Computed values

Compound, Space group, Case, Functional, Result
VNi3, P63/mmc, on the lattice of VCu3, OFR2, density of states within about 0.2 eV of the Fermi energy 1.063 states/eV per atom; maximum spin magnetic moment on a single atom 0.744 μ_B
Sc₂GeTe, P3m1, -, OFR2, density of states within about 0.2 eV of the Fermi energy 0.474 states/eV per atom
RuNi₃Pt₂, P3m1, using the RuNi₃Cu₂ cell parameters, GGA-PBEsol, density of states within about 0.2 eV of the Fermi energy 1.405 states/eV per atom; spin polarization near the Fermi level -37.78 %; maximum spin magnetic moment on a single atom 0.561 μ_B; MAE (positive for easy axis) -0.049 meV per atom; MAE density (easy axis if positive) -0.686 MJ/m³; orbital moment m_orb of the most strongly magnetic element 0.032 μ_B
I, I4/mmm, under an applied pressure of 6 GPa, rev-vdW-DF2, density of states within about 0.2 eV of the Fermi energy 0.471 states/eV per atom; average electron speed at the Fermi level 12.81 10⁵ m/s
LaFeSi, P4/nmm, -, LDA, density of states within about 0.2 eV of the Fermi energy 0.907 states/eV per atom
MoPt₃Cu₂, P4/mmm, under biaxial strain of +1% in the (001) plane, GGA-PBEsol, density of states within about 0.2 eV of the Fermi energy 0.615 states/eV per atom; strain energy Es 2.155 meV per atom; direction-averaged in-plane stress σip (positive for tension) 2.470 GPa
W₃Mo₃Ni₂, P4mm, -, r²SCAN, density of states within about 0.2 eV of the Fermi energy 0.765 states/eV per atom
Sn₄Se₅S, C2/m, -, r²SCAN, density of states within about 0.2 eV of the Fermi energy 0.299 states/eV per atom